Computed values

formula	space group	case	functional	remark	E_vac − E_CBM [eV]	experimental value
Bi2O2Se	C2/c	(100) surface, 4.1 Å film	HSE06	-	2.47	-
rhombohedral SiC (silicon carbide)	No. 160	two-dimensional (2D) nanosheet, layer count 1	rVV10	-	2.54	SiC (4H, P63mc): electron affinity 3.2 eV
orthorhombic TlI3 (thallium(I) triiodide)	No. 62	(001) slab, slab thickness = 9.6 Å	HSE12	-	3.95	-
ZrPtSSe3	Pm	sheet, 1 layer	MS1	doubtful	4.60	-
PbSnO3	C2/m	(100) surface, 12.6 Å film	WC	-	4.24	-
VSn2PtS8	Cm	sheet, 1 layer	HSE06+D3(BJ)	doubtful: this k-mesh is coarse for a metal	5.15	-
triclinic CsGeTaS5	No. 2	(010) slab, slab thickness = 13.2 Å	r2SCAN	-	3.78	-
chalcopyrite CuBSe2	-	(110) slab, slab thickness = 3.7 Å	WC	-	3.69	-
RbTiSe2	-	(001) slab, film thickness ~8 Å, plane indexed on the ordered lattice	r2SCAN	-	3.89	-
Ba2CdZnO2S2	P3m1	(11-20) surface, 8.2 Å film	r²SCAN+rVV10	-	1.91	-
tetragonal Cu2ZnCl4	No. 121	(101) slab, slab thickness = 14.2 Å	r2SCAN	-	3.72	-
orthorhombic Sc3Ga2N5	No. 71	(001) slab, slab thickness = 7.7 Å	r²SCAN+SOC	-	2.83	-
monoclinic Sb2SSeTe	No. 8	two-dimensional (2D) nanosheet, 2-layer stack	r²SCAN+D3(BJ)	doubtful	5.14	-
Cd2SnGeAs4	I-4	(100) surface, 6.0 Å film	PBEsol	-	3.91	-
monoclinic FeAsSe	No. 14	(010) slab, slab thickness = 5.8 Å	LDA	-	4.66	-
SnPS3	-	two-dimensional (2D) nanosheet	WC	-	4.11	-
hexagonal Rb3OI	No. 194	(11-20) slab, slab thickness = 15.4 Å	HSE06	-	0.94	-
trigonal Nb3VN4	No. 156	(11-20) slab, slab thickness = 4.7 Å	r²SCAN+SOC	-	3.44	-
ZrTi2SnSe8	-	neutral Ti monovacancy (V_Ti) in a sheet, supercell of 24 atoms	mTASK	-	5.18	-
monoclinic LaSeO3F	No. 11	(001) slab, slab thickness = 13.4 Å	r2SCAN	-	1.25	-
tetragonal LiCdPSe4	No. 82	(100) slab, slab thickness = 9.3 Å	r²SCAN+D3(BJ)	-	3.76	-
monoclinic BaAuBiSe3	No. 11	(010) slab, slab thickness = 8.5 Å	WC	doubtful: the cells may differ in a second way, such as a distortion that only some of them made, so their differences needn't come from the stated change	4.23	-
orthorhombic MgHg4STe4	No. 44	(010) slab, slab thickness = 9.1 Å	HSE06	-	3.90	-
tetragonal MgIn2Se4 (magnesium indium selenide)	No. 121	(101) slab, slab thickness = 20.7 Å	LDA	-	5.27	-